formula & symmetry & method & energy of mixing from Ca3As2P and Sr3As2P in the P-62m structure [meV/atom] \\
\hline
orthorhombic SrCa$_2$As$_2$P & Amm2 & r2SCAN+rVV10 & 11.23 \\